Calculated properties

LiTlAgCl3 in P21/m by r2SCAN+rVV10 → NN Li–Cl separation 2.35 Å, NN Ag–Cl separation 2.53 Å, NN Tl–Cl separation 3.09 Å
BaGa2SiS6 in P1 by r2SCAN → density-of-states mass of conduction electrons 0.54 m_0, 300 K effective density of conduction-band states NC 1e+19 per cm³, energy separation to the next conduction band 0.39 eV, hole effective mass mh* 2.1 m_0, mdh* 4.4 m_0, effective density of states in the valence band at 300 K 2.3e+20 per cm³
Nb4InC2Sb in P-6m2 by r2SCAN (remark: metallic, and in good metals electrons carry most of the heat) → B/G 1.76, P-wave velocity VP 6.05 km/s, transverse wave speed cT 3.44 km/s, mean sound speed 3.82 km/s, ΘD 452 K, amorphous limit of the lattice thermal conductivity 1.1 W m⁻¹ K⁻¹
tetragonal SrZrO3 in I4/mcm by r2SCAN+SOC → r2SCAN band gap with spin-orbit coupling 4.21 eV
SmCo4B4 in P42/n by r2SCAN (remark: 4f moments left out) → logarithmic volume derivative of the magnetic moment 20.2, bulk modulus 204 GPa
Tl2TeO3 in P21/c by HSE06 → calculated minimum direct energy gap 3.12 eV, calculated band gap with SOC 3.00 eV, calculated smallest direct gap including spin–orbit coupling (SOC) 3.02 eV
Mg2ScNb3N6 in C2/m by r2SCAN → bulk modulus B0 238 GPa
C17H16Br2N2 in P21 by r2SCAN+rVV10 shifted to the HSE06 gap → zero-frequency electronic refractive index 1.80, optical dielectric constant 3.25, refractive index at 589 nm 1.85, birefringence Δn at long wavelengths 0.159, birefringence (λ = 589 nm) 0.176, Abbe number 24